Calculated properties

OH-terminated m-ZrO2(-111) (4.5 bridging OH nm⁻²), surface Zr atom (bonded to 6 O; 1.3 Å below the adsorbate-free surface's top heavy atom) beside intact adsorbed GaMe3, surface concentration Γ = 0.75 nm⁻²; r²SCAN+rVV10 (remark: a bond of the surface opens); shortest Zr–O bond 1.99 Å; length of the longest zirconium–oxygen bond 2.22 Å